Computed values

DFT-HSE06 predicts that the titanium–magnesium complex (Ti_{Si}–Mg_{Si}) in 4H-CSi [P6_3mc] (4H, charge state 0, S = 1, kk configuration on the Si sublattice, approx. C1 symmetry) (remark: the ground state is unsure) has a net spin on all the C atoms of 1.81 electrons, a net spin on all the Mg atoms of 0.10 electrons, a net spin on all the Si atoms of 0.06 electrons and a net spin on all the Ti atoms of 0.03 electrons.
PBEsol on HSE06 geometries predicts that the vacancy–tungsten complex (V_{O}–W_{Hf}) in ordered Hf0.5Zr0.5O2 [Pc] (polar orthorhombic phase, Hf and Zr in alternate (001) planes, charge +1, spin 1/2, on the O site with 2 Hf and 2 Zr at a mean 2.19 Å, about C1 symmetry, nucleus: Zr with 7 O at 2.02 to 2.27 Å, 3.44 Å from the atom with the most spin) (remark: hardly checked against measurements for such a metal; the isotropic part is numerically unsure by about 3 MHz; the isotropic part lacks core polarization) has an isotropic ⁹¹Zr hyperfine coupling a of -6.71 MHz.
r2SCAN on HSE06 geometries gives cobalt incorporated on the lanthanum sublattice (Co_{La}) in hexagonal La2O3 [P-3m1] (charge -1, spin 3/2, about C3v symmetry, nucleus: O with 5 La at 2.41 to 2.82 Å, 3.55 Å from the atom with the most spin, mean of 3 alike) a quadrupole coupling eQVzz/h of ¹⁷O of 1.26 MHz and a net spin on the atom (in its Voronoi cell) of 0.003 electrons.
PBEsol on r2SCAN geometries gives niobium incorporated on the titanium sublattice (Nb_{Ti}) in cubic RuTi [Pm-3m] (Δμi ≤ 0 and vacancy E_f ≥ 0 as the only bounds on the rich limits, no limits from other compounds) (remark: not checked against measurements) a solution energy (Ru-rich, Nb from bulk Nb) of -0.52 eV and a solution energy (Ti-rich, Nb from bulk Nb) of 0.99 eV.
rev-vdW-DF2 predicts that the transition state for diffusion of B into the Si/Ti-terminated C54-TiSi2(131) surface (axes a < b < c, 1.4 B atoms/nm², between its most stable site on the surface and that up to 2.15 Å deep) (remark: the saddle leads to a state with a displaced host atom) has a vibrational frequency of B in the fixed host (lower of two modes across the path) of 412 cm⁻¹ and a vibrational frequency of B in the fixed host (higher of two modes across the path) of 623 cm⁻¹.
PBEsol ΔSCF on r2SCAN+rVV10 geometries gives a C atom (bonded to H and 2 C, and to Si of the surface) of intact adsorbed Pt(MeCp)Me3 on pristine β-Si3N4(0001) (surface concentration Γ = 0.67 nm⁻²) (remark: not checked against measurements; the surface is metastable, as it has a lower form; partly dissociated, with a bond stretched by over 18%; at best metastable, as a reacted form is lower) a core-level C 1s binding-energy shift (relative to C bonded to H, 2 C and Pt in gaseous Pt(MeCp)Me3, 1.41, 1.43 and 2.33 Å from its heavy neighbours) of -0.45 eV.
HSE06 on r2SCAN geometries predicts that Zr_i at the 90° Shockley partial in cubic Si [Fd-3m] (Burgers vector 1/6⟨112⟩, line along ⟨110⟩, glide plane (111), core structure: glide set, with the double-period reconstruction, one defect per 15.4 Å of line) (remark: the same calculation in r2SCAN missed its lab check) has a binding energy to the dislocation (positive if they attract, charge +1) of 0.94 eV and a binding energy to the dislocation (positive if they attract, charge 0) of 1.23 eV.
rev-vdW-DF2//r2SCAN+rVV10 gives the etch step (*Ge)3GeBr + NH3(g) → (*Ge)3Ge(NH2) + HBr(g) (NH3 replacing Br) on Ge(111) whose top-layer Ge atoms each carry one Br (1.25 nm² slab cell) (remark: not checked against measurements) an adsorption energy before reaction (negative if bound) of -0.14 eV.